Simulation summary

formula & theory & remark & rate per path of hopping in the easiest direction (25 °C) [s⁻¹] & rate per path of hopping in the easiest direction (100 °C) [s⁻¹] & rate per path of hopping in the easiest direction (250 °C) [s⁻¹] & rate per path of hopping in the easiest direction (400 °C) [s⁻¹] \\
\hline
individual S atom on the (100) surface of Mo & transition-state theory on r2SCAN+rVV10 with PBEsol's prefactor & this method missed its lab check on barriers; the slab's magnetism may be an artefact & 7.1e-05 & 0.18 & 1400 & 190000 \\